crystal  method  average Bader charge of K [e]  average Bader charge of N [e]  average Bader charge of O [e]
phase III KNO3  r2SCAN  0.90  0.88  -0.59